Simulation summary

Crystal; Symmetry; Method; Field gradient Vzz (Gd) [×10²¹ V/m²]; Field gradient's asymmetry (Gd); Quadrupole coupling size (Gd) [MHz]; Highest NQR line (Gd) [MHz]; Field gradient Vzz (Mo) [×10²¹ V/m²]; Field gradient's asymmetry (Mo)
GdMo4C4; I4/m, No. 87; r2SCAN; 5.97; 0.01; 183; 91.7; -6.58; 0.64